compound	space group	case	method	lowest optical phonon frequency at Γ (imaginary shown as negative) [cm-1]	mean electronic dielectric constant ε∞	orientationally averaged refractive index in the long-wavelength limit
ZnTl2Cl2	I4/mmm, tetragonal	cell parameters taken from HgTl2Cl2	DFT (PBEsol)	-34.95	4.867	2.206